First-principles data

Task: estimate the r2SCAN+U result for MnTiCl5 (P2/c).
Answer: density 2.63 g/cm³ and energy above competing phases 6 meV/atom

Task: estimate the r2SCAN result for BaV2O4 (P21/m).
Answer: density 5.27 g/cm³, energy above competing phases 50 meV/atom and cohesive energy 6.02 eV/atom

Task: estimate the r2SCAN+U result for Cr3F7 (P21/m).
Answer: density 3.70 g/cm³ and energy above competing phases 27 meV/atom

Task: estimate the PBE result for Cs5HoTe4 (P-4m2).
Answer: density 3.65 g/cm³ and energy above competing phases 55 meV/atom

Task: estimate the r2SCAN result for Fe8N7 (R3m).
Answer: density 5.60 g/cm³, energy above competing phases 82 meV/atom, cohesive energy 4.78 eV/atom and states at Fermi level 0.30 per eV per atom

Q: What does r2SCAN+rVV10 give for Cs2ZrF6 (Fm-3m)?
A: The density is 4.18 g/cm³, the energy above competing phases is 46 meV/atom and the cohesive energy is 5.12 eV/atom.

Q: What does r2SCAN+U give for KMnF5 (P4/m)?
A: The density is 2.95 g/cm³ and the energy above competing phases is 48 meV/atom.

Task: estimate the r2SCAN+U+rVV10 result for Mn4NI5 (P31m).
Answer: density 4.73 g/cm³ and energy above competing phases 77 meV/atom

Task: estimate the r2SCAN result for ZrMnBe (Cmcm).
Answer: density 5.81 g/cm³, energy above competing phases 74 meV/atom, cohesive energy 4.36 eV/atom and states at Fermi level 0.67 per eV per atom

Task: estimate the r2SCAN+U+rVV10 result for CsFeGeO4 (F-43m).
Answer: density 3.81 g/cm³

Q: What does r2SCAN give for Na6Cu9(PO4)8 (P-1)?
A: The density is 3.89 g/cm³, the energy above competing phases is -9 meV/atom and the cohesive energy is 4.81 eV/atom.

Task: estimate the r2SCAN result for ThAuSi (P-6m2).
Answer: density 11.36 g/cm³, cohesive energy 5.53 eV/atom and states at Fermi level 0.764 per eV per atom

Q: What does r2SCAN+U give for FeOsO4 (I41md)?
A: The density is 8.05 g/cm³.

Task: estimate the r2SCAN+U result for CoFe4GaO8 (R3m).
Answer: density 5.31 g/cm³ and energy above competing phases 33 meV/atom

Task: estimate the r2SCAN result for Na4Cr5O10 (C2/m).
Answer: density 4.23 g/cm³, energy above competing phases 8 meV/atom, cohesive energy 4.92 eV/atom and states at Fermi level 0.21 per eV per atom

Task: estimate the r2SCAN result for Nb2WB2 (P4/mbm).
Answer: density 10.60 g/cm³, energy above competing phases -6 meV/atom, cohesive energy 7.33 eV/atom and states at Fermi level 0.25 per eV per atom